TiNiAl6 [C2/m] (C2/m order with 83% unlike pairs) was studied in HSE12s (remark: doubtful: it includes the strain energy of another functional's geometry), where its energy relative to the C2/m order with 50% unlike pairs equals 4.249 meV/atom.
monoclinic CuPdRh$_{6}$ [No. 12] (C2/m ordered phase, 83% dissimilar pairs) was studied in DFT-HSE06 (remark: doubtful: it includes the strain energy of another functional's geometry), where its energy relative to the C2/m order with 50% unlike pairs equals -4.526 meV/atom.